Simulation summary

r2SCAN+rVV10 gives Sr$_2$CeHfAs$_4$ [P2/m, no. 10] an energy offset between the first and second valence bands of 0.00 eV.
r2SCAN+rVV10 predicts that Rb$_3$InNp$_3$S$_8$ [R$\bar{3}$m, no. 166] has a current spin polarization of 100 %.
r2SCAN+rVV10 gives AuSe6Br2 [P-1] a NN Se–Se separation of 2.34 Å, a nearest-neighbour Au–Se distance of 2.52 Å and a nearest-neighbour Au–Br distance of 2.63 Å.
r2SCAN+rVV10 predicts that orthorhombic Ba3AlBi3 [Cmce] has a 5p-projected electron count per Ba site in the occupied bands of 6.0, an occupied Ba 5p band center relative to the valence band maximum of -13.73 eV, a 3p-projected electron count per Al site in the occupied bands of 2.1, a 6s-projected electron count per Bi site in the occupied bands of 1.7, an occupied Bi 6s band center relative to the valence band maximum of -10.08 eV and a 6p-projected electron count per Bi site in the occupied bands of 4.5.